Simulation summary

Sr3Ga2Sb4 [C2/c] by r²SCAN+rVV10 => average on-site IFC (Sr) 56 N/m, average on-site IFC (Ga) 100 N/m, average on-site IFC (Sb) 97 N/m
calcite-type InBO3 [R-3c] by r2SCAN => average on-site IFC (In) 262 N/m, average on-site IFC (B) 621 N/m, average on-site IFC (O) 337 N/m
D022 TaPd3 [I4/mmm] by r2SCAN => average on-site IFC (Ta) 144 N/m, average on-site IFC (Pd) 160 N/m
Rb2CdP2O7 [P2_1/c] by r2SCAN => average on-site IFC (Rb) 36 N/m, average on-site IFC (Cd) 155 N/m, average on-site IFC (P) 1006 N/m, average on-site IFC (O) 339 N/m
monazite-type LaAsO4 [P2_1/c] by r2SCAN => average on-site IFC (La) 170 N/m, average on-site IFC (As) 796 N/m, average on-site IFC (O) 250 N/m
CuZnPdO4 [Imma] by r2SCAN => average on-site IFC (Cu) 221 N/m, average on-site IFC (Zn) 147 N/m, average on-site IFC (Pd) 600 N/m, average on-site IFC (O) 222 N/m
Tl3BS3 [P21/m] by r2SCAN => average on-site IFC (Tl) 27 N/m, average on-site IFC (B) 280 N/m, average on-site IFC (S) 132 N/m
La2RhIn8 [P4/mmm] by r2SCAN => average on-site IFC (La) 121 N/m, average on-site IFC (Rh) 117 N/m, average on-site IFC (In) 70 N/m
MgCoSiO4 [Pnma] by r²SCAN+U => average on-site IFC (Mg) 180 N/m, average on-site IFC (Co) 165 N/m, average on-site IFC (Si) 730 N/m, average on-site IFC (O) 288 N/m
NiGeO3 [R-3] by r²SCAN+U => average on-site IFC (Ni) 202 N/m, average on-site IFC (Ge) 434 N/m, average on-site IFC (O) 261 N/m
LiH2AsO4 [Pna21] by r2SCAN => average on-site IFC (Li) 72 N/m, average on-site IFC (H) 184 N/m, average on-site IFC (As) 833 N/m, average on-site IFC (O) 337 N/m
NiTa2O6 [P321] by r²SCAN+U => average on-site IFC (Ni) 205 N/m, average on-site IFC (Ta) 482 N/m, average on-site IFC (O) 236 N/m